Computed values

| formula | symmetry | method | energy of mixing from Al2O3 and Ga2O3 in the C2/m structure [meV/atom] |
|---|---|---|---|
| AlGa3O6 | Cm, No. 8 | PBEsol | -3.945 |
| monoclinic AlGaO3 | C2/m, No. 12 | MACE-MPA-0 (machine-learned potential) | -8.889 |